According to r²SCAN+SOC, a neutral Rh monovacancy in Sc2Rh6B [Fm-3m, no. 225] (36-atom supercell) has an electronic density of states near the Fermi level (within about 0.4 eV) of 0.736 states/eV per atom.